DFT results

With r2SCAN+rVV10, we obtain for Ni₂SbTe₂ (space group P6₃/mmc, #194) an incompressibility of 54 GPa. With r²SCAN, we obtain for K2PbBe2F8 (space group R-3m) an incompressibility of 50 GPa. Calculations on Nb₂NiS₄ (niobium nickel sulfide) (space group Pnnm, #58) with r²SCAN yield an incompressibility of 105 GPa. Calculations on ZrTiB4 (space group P6/mmm) with r²SCAN yield an incompressibility of 250 GPa.